With Meep, on r²SCAN, we obtain for monoclinic Pd7Ga2O10 (P2/m) (gap: HSE06, wavelength: 227, period: 118, width: 35, height: 176) an ER of the wire-grid polarizer (WGP) at 227 nm of 41.8 dB and a TM transmittance of the wire-grid polarizer at 227 nm of 27 %.